We ran r²SCAN on HfZr<sub>3</sub>Pd<sub>8</sub> in Immm and found that its mean separation ⟨d⟩ between zirconium and its 10 closest neighbors is 2.836 Å.